Simulation summary

ωB97M(2)//PBE0-D3(BJ) run on gas-phase reaction RhCp(CO)(NMe3) → RhCp(CO) + NMe3 (remark: not checked against measurements; a ground state's spin is unsure) finished: bond dissociation enthalpy (BDE) at 298 K = 159.2 kJ/mol
r2SCAN molecular dynamics run on rearranged form of amorphous Si3N4 with NH2 and NH, recoil ejection of NH from the surface, kick along the outward normal to the group NH as a whole, which has 2 N-Si bonds to the surface and whose N lies 2.12 Å below the highest atom, 1.16 nm² cell at 0 K, one trajectory after a recoil of 10.53 eV (remark: a learned potential made the glass) finished: sum of the sphere-projected local magnetic moments on the NH at 4.76 fs = 0.00 Bohr magnetons, sum of the sphere-projected local magnetic moments on the NH at 10.19 fs = 0.00 Bohr magnetons, sum of the sphere-projected local magnetic moments on the NH at 16.77 fs = 0.48 Bohr magnetons, sum of the sphere-projected local magnetic moments on the NH at 24.98 fs = 0.93 Bohr magnetons, sum of the sphere-projected local magnetic moments on the NH at 33.95 fs = 1.05 Bohr magnetons, sum of the sphere-projected local magnetic moments on the NH at 44.98 fs = 1.14 Bohr magnetons
RPBE//rev-vdW-DF2 run on SiCl2OCH3 on the Si-terminated (10-12) surface of TaSi2 (remark: the same calculation in rev-vdW-DF2 missed its lab check) finished: formation energy with gas-phase CH4, H2O, SiH4, HCl and H2 molecules as reference = -1.22 eV
r2SCAN run on glassy InGaZnO4, In atom (bonded to 6 O; 2.90 Å from the defect) at interstitial H (charge -1; as a hydroxyl; nearest metals Zn at 2.4 Å, Ga at 2.7 Å, In at 2.8 Å, In at 2.9 Å and Zn at 3.3 Å) (remark: not checked against measurements; a learned potential made the glass; metals trap two of the electrons, and in HSE06 such forms are almost never as stable as charge +1; includes a lasting rearrangement of the glass; without the cell's charged background, about 0.2 eV higher per unit of positive charge; with the core hole its sign may differ) finished: In 1s binding energy shift without final-state effects, relative to the In average in the defect-free film = -0.13 eV, initial-state chemical shift of the In 1s XPS binding energy from the same atom's defect-free value = 0.35 eV